DFT results

crystal  symmetry  system  theory  result
Pd5AuAl6  P2/m  (001) surface, 6.5 Å film  HSE  electronic DOS in a window of about ±0.2 eV centered on the Fermi energy 0.343 states/eV per atom
kesterite Cu2ZnSnSe4  -  Ca on the Cu site (site 1 of 2), 1 in 10  GGA-PBEsol  computed HOMO-LUMO energy gap ΔE_HL 0.000 eV
GdMn2Si2(100) slab  I4/mmm, No. 139  5.8 Å film  r²SCAN  total magnetic moment per atom 3.0 Bohr magnetons per atom
SrAuAs(11-20) slab  P-6m2, No. 187  4.4 Å film  r2SCAN+SOC  EA 2.9 eV